| Crystal | Space group | Case | Functional | Remark | Isotropic hyperfine constant a_iso of ¹³⁹La [MHz] | Anisotropic ¹³⁹La hyperfine coupling constant b (A∥ = a + 2b) [MHz] |
|---|---|---|---|---|---|---|
| hexagonal La2O3 | - | La-site Zn, charge +1, spin 1, about Cs symmetry, nucleus: La with 7 O at 2.34 to 2.77 Å, 2.76 Å from the atom with the most spin | PBEsol on HSE06 geometries | a lower, rearranged state exists; the isotropic part lacks core polarization | -7.83 | 0.57 |
| alpha-Al2O3 | R-3c | complex of Al-site La and a H interstitial, charge 0, spin 1/2, about C1 symmetry, nucleus: La with 9 O at 2.14 to 2.89 Å and 1 H at 2.82 Å, part of the defect, 2.82 Å from the atom with the most spin | PBEsol on HSE06 geometries | this charge is never the stable one; the isotropic part lacks core polarization | -9.33 | -0.67 |